Simulation summary

AlB2-type YB2 (10-11) surface, 11.4 Å slab by HSE → computed band gap 0.00 eV; vs experimental value: bulk YB2 (P6/mmm): band gap 0 eV (metallic, no gap)
NpOS [P4/nmm], (100) surface, 3.7 Å film by GGA-PBEsol → surface energy 0.54 J/m2
Hf3SnO8 [P-43m] by TM → volume 11.0 Å³/atom
ScZnIn2, (001) film, about 7 Å thick ({0001} on the underlying hexagonal axes), with Ga for the outermost In by optB88-vdW → work function 4.02 eV
Cr3Se8 [R-3, no. 148] by PBEsol+DMFT → largest lasting moment of a d shell in the paramagnet 3.034 μB, largest instantaneous moment of a d shell 3.302 μB
BaCaCdPAs (1 0 0) surface [Cmc21, no. 36], 6.5 Å slab by r²SCAN → electron affinity 2.97 eV
orthorhombic NiGe (1 1 0) surface, 8.7 Å slab by optB86b-vdW (remark: doubtful: it includes the strain energy of another functional's geometry) → surface energy 1.87 J/m2
Ti2Al3, (100)-oriented slab, approximately 8 Å thick, {110} in cubic notation, with silicon replacing the outermost aluminum by r²SCAN → density of states within about 0.2 eV of the Fermi level 0.730 states/eV per atom
BaAuO2 [P63/mmc], F substituting for O, 1 in 16 by HSE (remark: doubtful: the cells may be in different spin or electronic states, so their differences needn't come from the stated change) → density of states within about 0.4 eV of the Fermi level 0.770 states/eV per atom
Ta3Nb8 [C2/m], Hf substituting for Ta (site 1 of 2), 11.1% Hf by HSE → density of states within about 0.4 eV of the Fermi level 1.106 states/eV per atom
A15 Nb3Sn [Pm-3n], Pt substituting for Sn, 1 in 8 by GGA-PBEsol → density of states within about 0.4 eV of the Fermi level 1.089 states/eV per atom
Ni2CuIn2 [P-3m1, no. 164], Mn at the Cu position, sublattice concentration 1/6 by HSE → substitution energy -0.63 eV
Cs3F2Cl (10-10) surface [P-3m1, no. 164], 7.6 Å slab by HISS → computed smallest direct gap 6.223 eV
RuIr7 [Fm-3m, no. 225], neutral antisite Ru on the Ir sublattice (next to 12 Ir), 32-atom supercell, Ir-rich conditions by PET-OMat-S (machine-learned potential) → formation energy -0.04 eV
Sb4SeTe5 [Imm2, no. 44], neutral missing Sb atom (site 2 of 4), 30-atom simulation cell by r²SCAN (remark: doubtful: the cells may differ in a second way, such as a distortion that only some of them made, so their differences needn't come from the stated change) → density of states within about 0.4 eV of the Fermi level 0.470 states/eV per atom
NiC2N2S2 [C2/m, no. 12], neutral C interstitial, 42-atom simulation cell by r²SCAN+rVV10 → largest shift of a host atom 0.831 Å
FrLuS2, (11-20)-oriented slab, thickness ≈ 8 Å, indices referred to the ordered cell, K substituted for the outermost Fr by r²SCAN → electron affinity 1.91 eV
Y2Zn4GaAl3 [P-4m2, no. 115] by r²SCAN → lattice constant a 4.116 Å, lattice constant c 10.73 Å
VPtAl2 [P4/mmm, no. 123] by r²SCAN → lattice constant a 3.983 Å, lattice constant c 3.570 Å
Mg2GaAl2 [P2/m], (100) surface, 13.0 Å film by r²SCAN+D3(BJ) → work function 3.71 eV
Sr2In3GaO8 [R-3m] by r²SCAN+D3(BJ)-ATM → formation energy -2.22 eV/atom
double perovskite Sr2IrCuO6 by GGA-PBEsol (remark: not the ground state) → transverse speed of sound in a polycrystal 2.563 km/s, elastic Debye temperature 373.4 K
D019 MoCo3 [P63/mmc], W substituting for Mo, 25% W by GGA-PBEsol → density of states within about 0.4 eV of the Fermi level 0.889 states/eV per atom, spin polarisation near the Fermi level -2.28 %, net spin moment of the cell 2.982 μB, largest spin moment on one atom 0.316 μB
Sr4Ca6Pd3Ir [P1, no. 1] by HSE (remark: doubtful: it includes the strain energy of another functional's geometry) → energy of mixing from Sr2Ca3Ir2 and Sr2Ca3Pd2 in the C2/m structure -11.59 meV/atom